Compound; Functional; Remark; Result
LaGa2 on top of α-Ga2O3(0001); r2SCAN with HSE06 band edges; this method failed its lab check; "electron barrier 0.59 eV; hole barrier 4.03 eV"
F-43m InP(100) deposited on I-42d ZnSnP2(100), fit 3; HSE06; not checked against measurements; "valence offset (film less substrate) -0.11 eV; conduction offset (film less substrate) -0.45 eV"
F-43m CuCl(110) deposited on P-4m2 Ga2AsP(100) [zincblende (110)], fit 3; HSE06; this method missed its lab check; "valence offset (film less substrate) 0.23 eV; conduction offset (film less substrate) 0.82 eV"
R-3m SrCeN2(10-14) on Fd-3m C(100); r2SCAN+rVV10 with HSE06 band edges; -; "valence offset (film less substrate) 0.93 eV; conduction offset (film less substrate) -2.40 eV"
F-43m CuBr(110) deposited on Fd-3m Si(110); r2SCAN+rVV10; not checked against measurements; "valence offset (film less substrate) -0.03 eV; conduction offset (film less substrate) 0.09 eV"
P-62m Pd2Ge(10-11) on P42/mnm MnF2(110); r2SCAN+rVV10; -; "shortest distance across 2.33 Å; interface dipole -0.62 eV"
Al0.1875Ga0.8125N/In0.1875Al0.8125N on GaN(0001); HSE06 + SOC; -; "electron barrier from the first layer into the second 0.085 eV; calculated first layer's gap 3.572 eV; calculated second layer's gap 3.668 eV"
WSTe/PdSe2 vdW heterojunction; HSE06 with r2SCAN's spin-orbit shift; -; "calculated lower sheet's gap 2.252 eV; calculated upper sheet's gap 1.649 eV"